First-principles data

[DFT (r2SCAN)] low-density a-InGaZnO₄ (ρ = 4.75 g/cm³), 10 O atoms (those within 4 Å of the defect) at an O vacancy (charge +2; the missing O was bonded to 3 In; nearest metals In at 2.3 Å, In at 2.5 Å, In at 2.7 Å, Ga at 3.2 Å and Ga at 3.6 Å) (remark: not checked against measurements; a learned potential made the glass; without the cell's charged background, about 0.2 eV higher per unit of positive charge): average initial-state O 1s core-level binding energy shift relative to the same atoms in the defect-free structure = 0.43 eV
[r2SCAN+rVV10] Si(111), with one H on each top Si atom, etch step (*Si)GeBr3 + H2O(g) → *SiH + GeBr3(OH)(g) (H2O breaking the last Ge-Si back bond), 1.15 nm² cell (remark: its k-points omit Γ, so the gap may be too wide): position of the slab's lowest empty electronic level after the step and loss of any gaseous product (vacuum level set to zero) = -3.62 eV
[transition-state theory on optB88-vdW//r2SCAN+rVV10] SiO₂ (amorphous, dried, strained exposed Si, 1.4 free OH/nm²), reaction PH3 → PH2* + H* (opening one of the surface's Si-O bonds), in-plane cell area 1.45 nm², pressure of the gas 10 Pa (remark: r2SCAN+rVV10 missed its lab check on sticking probabilities; one patch of a glass that a learned potential made; the slab has a lower form; with estimated vibrations): log10(k/s⁻¹) from the adsorbed state at 250 °C = 1.7
[optB88-vdW//rev-vdW-DF2] decomposition of adsorbed CH₂CHCHCO to adsorbed CH₂CHCH and adsorbed CO on the Ir(211) surface (remark: the same calculation in rev-vdW-DF2 missed its lab check; the saddle is mainly another motion than the bond's breaking): activation energy (E_a) relative to the adsorbed reactant state = 0.28 eV, E_TS − E(gas-phase reactant) = -3.15 eV
[transition-state theory on optB88-vdW//r2SCAN+rVV10] amorphous HfO2 with 6.7 OH per nm², reaction Ru(tmm)(CO)3 → Ru(tmm)(CO)2* + CO (Ru(tmm)(CO)3 = tricarbonyl(trimethylenemethane)ruthenium) at a full inhibitor layer of 3-hexyne (bound by hexyne + H* → C6H11*; 2.5 per nm²), 1.19 nm² cell, gas at 10 Pa (remark: not checked against measurements; a higher saddle may lie on the way; from a constrained structure, not a true saddle; one patch of a glass that a learned potential made; with estimated vibrations): log10(k/s⁻¹) from the adsorbed state at 250 °C = -19.8
[a collision-limit estimate on ωB97M-V//PBE0-D3(BJ)] gas-phase reaction Te(NiPr2)2 → Te(NiPr2) + NiPr2 (remark: not checked against measurements): common logarithm of an upper bound on the high-pressure-limit rate constant in s⁻¹ at 200 °C = 2.7, common logarithm of an upper bound on the high-pressure-limit rate constant in s⁻¹ at 300 °C = 5.8, common logarithm of an upper bound on the high-pressure-limit rate constant in s⁻¹ at 400 °C = 8.0
[ωB97M-V/SMD//B3LYP-D4 with no outer waters] aqueous-phase H₃NSO₃, singlet, protonated at amide N; ligand, in any protonation state: sulfamate: E(HOMO) = -10.904 eV, E(LUMO) (may correspond to a diffuse state) = 0.795 eV, continuum solvation free energy ΔG_solv = -122.6 kJ mol⁻¹, electric dipole moment = 10.06 D
[PBEsol ΔSCF on r2SCAN+rVV10 geometries] am-Al₂O₃ with a surface OH concentration of 7.2 per nm², O atom (bonded to C and Ti, and to Al of the surface) of intact adsorbed Ti(OMe)4, surface coverage 0.90 nm⁻² (remark: its lab check passed, but had no case like this; one small patch, and a learned potential made the glass; the surface is metastable, as it has a lower form): O 1s BE (vs. E_vac of the adsorbate-free surface, one-point calibration to experiment) = 537.63 eV, E_B(O 1s) − E_B(substrate O 1s) = 1.59 eV